Cd5BeS3Te3 (Cm) | DFT-HSE06 | 50th-percentile optical transition energy: 5.680 eV
ZnSnO3 (R-3c) | DFT-HSE06 | 50th-percentile optical transition energy: 10.75 eV
WO3 (R-3c) | DFT-PBEsol | 50th-percentile optical transition energy: 3.412 eV
delafossite CuGaO2 (R-3m) | DFT-r2SCAN | 50th-percentile optical transition energy: 5.864 eV
Be2Si2NAs3 (C2) | DFT-HSE06 | 50th-percentile optical transition energy: 5.612 eV
tetragonal Cu2CdGeSe4 | DFT-HSE06 | 50th-percentile optical transition energy: 4.523 eV
Ag3AsS4 (Pmn21) | M08-HX | 50th-percentile optical transition energy: 9.054 eV
ordered Hf0.75Zr0.25O2 (Pm) | r2SCANh | 50th-percentile optical transition energy: 10.09 eV